DFT results

With r2SCAN+rVV10, we obtain for PdSnSe (201) (P213, no. 198) a surface energy σ of 1.07 J/m^2.
With PBEsol, we obtain for Ta2V3Mn (11-23) (R-3m, no. 166) (treated as non-magnetic) a surface energy σ of 3.34 J/m^2.
With r2SCAN with the RPA's correction, we obtain for a neutral Se-site vacancy in CaSnSe2 (P4/mmm, no. 123) a RPA-corrected E_f(V_Se) of 3.18 eV.
Calculations on AgCO2N3 (Pbcm, no. 57) with HSE06 yield a theoretical energy band gap of 3.97 eV.